DFT results

compound; symmetry; system; method; remark; result
triclinic ordered In0.5Ga0.25Al0.25P; P1; Cm order with 54% unlike pairs; SevenNet-l3i5+D3(BJ) (machine-learned potential); -; volume 23 Å³ per atom
InBN2; P3m1; -; AM05; -; hole mass (harmonic mean over directions) 0.367 m_e
monoclinic Hf3NbC2N2; Cm; -4.5% uniaxial strain along [001]; PET-MAD-S 1.6 (machine-learned potential); -; volume 12 Å³ per atom
tetragonal InLiO; P4/mmm; -; PW91; -; volume 14 Å³ per atom
orthorhombic FeCoNi2; Pmm2; +0.8% biaxial strain in the (010) plane; GGA-PBEsol; doubtful; energy relative to the unstrained cell 1.118 meV/atom
cubic K2InBiI6; Fm-3m; at 3 GPa; PET-OMAD-S (machine-learned potential); -; volume 40 Å³ per atom
Hf3Zr3Al6C10; P3m1; at 5 GPa; GGA-PBEsol; -; density of states within about 0.4 eV of the Fermi level 0.089 states/eV per atom
tetragonal B2NAs; P-4m2; -1% uniaxial strain along [001]; WC; -; "energy relative to the unstrained cell 1.153 meV/atom; uniaxial stress, positive in tension -3.894 GPa"
monoclinic ordered Mg0.25Zn0.75O; Pm; +3% shear strain between [100] and [001]; rigid-ion Morse (force field); -; "energy relative to the unstrained cell 1.381 meV/atom; shear stress 1.261 GPa"
cubic CaCu5; F-43m; on the lattice of CaAu5; GGA-PBEsol; doubtful: the k-mesh, or the interpolation on it, may be too coarse; density of states at the Fermi level 0.483 states/eV per atom
trigonal Ni2Al; P-3m1; +1.5% uniaxial strain along [11-20]; r²SCAN; -; mean transverse strain -0.682 %
YAlZrO5; Amm2; at 6 GPa; MS2; -; hole mass (harmonic mean over directions) 1.984 m_e